Task: estimate the r2SCAN-D4//ωB97X-D3(BJ) result for the gas-phase dissociative electron attachment e⁻ + AsEt2 → AsEt + C2H5⁻ (remark: not checked against measurements).
Answer: thermodynamic threshold energy at 0 K 2.70 eV

Q: What does ωB97M-V//ωB97X-D3(BJ) give for the gas-phase dissociative ionization e⁻ + i-C3F7CN → CF3CF(CF2)CN + F⁺ + 2 e⁻ (parent molecule: heptafluoroisobutyronitrile)?
A: The thermodynamic threshold energy at 0 K is 22.74 eV.

Q: What does B2GP-PLYP-D3(BJ)//ωB97X-D3(BJ) give for the gas-phase dissociative electron attachment e⁻ + InMe2(NCO) → InMe(NCO) + CH3⁻ (remark: not checked against measurements)?
A: The thermodynamic threshold energy at 0 K is 2.66 eV.

Task: estimate the PBE0-D3(BJ)//ωB97X-D3(BJ) result for ZrCl₃⁻ formation through loss of neutral CF₃ in DEA to gaseous Zr(CF₃)Cl₃ (remark: not checked against measurements; a ground state's spin is unsure).
Answer: thermodynamic threshold energy at 0 K 1.37 eV